Computed values

Q: What does r2SCAN with half a core hole give for a random O atom in low-density amorphous InGaZnO4 (5.53 g/cm³) (defect-free) (remark: such values missed their lab check; a learned potential made the glass)?
A: The mean O K-edge absorption threshold energy over the 4 sites coordinated to 1 Ga and 3 Zn (defined at 0.25 Mb, 1 eV broadening, energy axis calibrated on the measured ZnO peak) is 532.21 eV, the ⟨E_onset⟩ of the O K edge (mean of 5 sites coordinated to 2 In + 1 Ga + 1 Zn, σ_abs = 0.25 Mb, broadening 1 eV, aligned to exp. ZnO peak) is 532.00 eV, the mean O K-edge absorption threshold energy over the 5 sites coordinated to 2 In and 2 Zn (defined at 0.25 Mb, 1 eV broadening, energy axis calibrated on the measured ZnO peak) is 531.55 eV, the 4-site average of the K-shell photoabsorption threshold E_th of O in 4-fold In coordination (0.25 Mb crossing, 1 eV smearing, calibrated to the experimental ZnO peak position) is 531.59 eV and the mean O K-edge absorption threshold energy over the 6 sites coordinated to 1 In and 2 Ga (defined at 0.25 Mb, 1 eV broadening, energy axis calibrated on the measured ZnO peak) is 532.51 eV.